{"compound": "N vacancy with added S near the interface of Si3N4 on the polar faces of GaN", "system": "interface 1, GaN (0001) (Ga face)/amorphous Si3N4, d = 1.2 Å into the Si3N4", "method": "HSE", "remark": "one site in one model; not checked against measurements", "passivation reaction energy (negative if exothermic) exchanging atoms with orthorhombic S8 (Fermi level at mid-gap of GaN) [eV]": -2.52, "passivation reaction energy (negative if exothermic) from H2S, releasing H2 (Fermi level at mid-gap of GaN) [eV]": -2.10}